DFT results

Calculations on AuBaCuP4 (Fdd2, No. 43) with DFT-r2SCAN yield an energy of formation of -0.48 eV per atom.
Calculations on Rh2Ta (C2/m, No. 12) with DFT-PBEsol yield a lattice constant a of 4.687 Å, a lattice constant b of 8.434 Å, a lattice constant c of 2.799 Å, a density of 14.47 g/cm³, a mean distance to the nearest neighbour of 2.728 Å and a mean distance from Rh to its 12 nearest neighbours of 2.758 Å.
With DFT-HSE06, we obtain for the Fe5Pt(11-20) surface (R-3m, No. 166) (3.9 Å slab) (remark: not the ground state; doubtful: it includes the strain energy of another functional's geometry) a surface energy of 0.86 J/m².
Calculations on the Al4Mo2Sc(101) surface (I4/mmm, No. 139) (12.3 Å slab) with SG4 yield a work function of 4.52 eV.
Calculations on AgCu2 (Fd-3m) with WC yield a density of states within about 0.4 eV of the Fermi level of 0.316 states/eV per atom.
With HISS, we obtain for the (10-10) surface of Cs2SnHgBr6 (R-3) (9.2 Å film) (remark: doubtful: it includes the strain energy of another functional's geometry) a surface energy of 0.02 J/m².
Calculations on the Cl6K2Pu(110) surface (C2/m, No. 12) (17.6 Å slab) with DFT-r2SCAN yield an electron affinity of 5.42 eV.
Calculations on substitutional oxygen on the nitrogen site (O_N) (5-fold site) in Ca7Mg2N6 (C2/m, No. 12) (on 1 of 12 sublattice sites) with DFT-HSE06 yield a computed widest gap near the Fermi level of 1.239 eV, a computed gap between filled and empty levels of 0.338 eV, a net spin moment of the cell of 1 μB and a largest spin moment on one atom of 0.041 μB.
With HSE12s, we obtain for Ge substituting for Ir in L10 VIr (P4/mmm) (1 in 16) a density of states within about 0.4 eV of the Fermi level of 0.544 states/eV per atom.
With DFT (LDA), we obtain for CaMoO3 (Pnma) a density of states within about 0.4 eV of the Fermi level of 0.510 states/eV per atom.
With DFT (LDA), we obtain for the Al2AsSb(010) surface (R-3m, No. 166) (9.5 Å slab) a computed band gap of 0.00 eV.
With DFT-HSE06, we obtain for Ag substituting for Pd in PdSe2O5 (C2/c) (1 in 4) a computed gap between filled and empty levels of 1.828 eV, a net spin moment of the cell of 1 μB and a largest spin moment on one atom of 0.484 μB.
Calculations on NTi3Zn2 (P4132, No. 213) with DFT-PBEsol yield an energy of formation of -0.83 eV per atom.
Calculations on substitutional cesium on the barium site (Cs_Ba) in BaHgS4Sn (Ama2, No. 40) (on 1 of 4 sublattice sites) with DFT-r2SCAN yield a substitution energy of 3.95 eV.
Calculations on Pd substituting for Au in La3Au2Ag3 (P31m) (1 in 6) with PET-OMAD-S (machine-learned potential) yield a substitution energy of -0.13 eV.
Calculations on substitutional platinum on the iridium site (Pt_Ir) in Al2Co5Ir (Amm2, No. 38) (on 1 of 4 sublattice sites) with PBEsol+DMFT yield a largest lasting moment of a d shell in the paramagnet of 0.787 μB and a largest instantaneous moment of a d shell of 1.587 μB.
Calculations on a neutral missing magnesium atom (v_Mg) in Cu9Mg2Sc (C2/m, No. 12) (periodic cell with 36 atoms) with DFT-r2SCAN yield a mean outward shift of the defect site's first shell of neighbours of -0.013 Å and a largest shift of a host atom of 0.160 Å.
Calculations on Co4GeNi4Si3 (Pm, No. 6) with PET-OMat-S (machine-learned potential) yield an energy of formation of -0.42 eV per atom.
Calculations on Zr4CoIrPt2Cu4Al4 (I-42m) with r²SCAN+rVV10 yield a volume of 15.3 Å³ per atom.
With PET-OMat-S (machine-learned potential), we obtain for substitutional yttrium on the lanthanum site (Y_La) in IrLaSr (P3m1, No. 156) (on 1 of 9 sublattice sites) a substitution energy of 0.26 eV.
With PBEsol+DMFT, we obtain for a (001) film of Nb8Pd (about 14 Å thick ({110} on the underlying cubic axes), with Zr for the outermost Nb) a largest lasting moment of a d shell in the paramagnet of 0.121 μB, a largest instantaneous moment of a d shell of 1.751 μB and a mass enhancement of the quasiparticles of 1.062.
With r²SCAN+SOC, we obtain for a neutral Zn vacancy (site 1 of 2) in Zr4Zn3Al (P4/mmm) (32-atom cell, from the pure elements) (remark: doubtful: it includes the strain energy of another functional's geometry) a defect formation energy of 1.99 eV.
With DFT (LDA), we obtain for a (0001) film of Ge3N4 (about 8 Å thick, with Sb for the outermost N) an electron affinity of 4.65 eV.
With EV93, we obtain for a neutral missing copper atom (v_Cu) in AlAuCu (Ama2, No. 40) (periodic cell with 36 atoms) a density of states within about 0.4 eV of the Fermi level of 0.267 states/eV per atom.